DFT results

r²SCAN predicts that Mn at the Σ13 symmetric tilt grain boundary of fcc Cu with boundary plane (510) and tilt axis [001] (one solute per 0.98 nm² of boundary area) (remark: not checked against measurements) has an E<sub>seg</sub>^FS (substitutional site in bulk Cu → as-cleaved surface site, negative = bound) of -0.19 eV.